Computed values

| Compound | Symmetry | Case | Theory | Remark | Result |
|---|---|---|---|---|---|
| IrSi | Pnma | (001) surface, MnP-type structure, axes b < a < c, 18.8 Å slab, relaxed in the 1×1 cell, cut between atomic planes 0.79 Å apart, with Si outermost on both sides, for the Ir atom 0.80 Å below the outermost atom | DFT-r2SCAN | r2SCAN probably overstates the clean faces' magnetism | outward displacement from the ideal bulk position -0.10 Å; magnitude of the lateral shift from the unrelaxed bulk position 0.02 Å; QTAIM atomic charge -1.54 e; shortest Ir-Si interatomic distance 2.371 Å |
| product complex of the gas-phase ligand exchange Sb(N(CH3)2)3 + Si2H6 → SbH(N(CH3)2)2 + CH3N(CH3)SiH2SiH3 | - | in the singlet electronic state | ωB97X-D3(BJ) | - | d(Si–N) for the bond formed by the reaction 1.75 Å; Mayer bond order for the silicon–nitrogen bond established in the course of the reaction 0.98 |